Calculations on cubic perovskite TlMnCl3 in Pm-3m with r²SCAN+U+rVV10 yield a closest Mn–Cl contact distance of 2.49 Å and a closest Tl–Cl contact distance of 3.53 Å.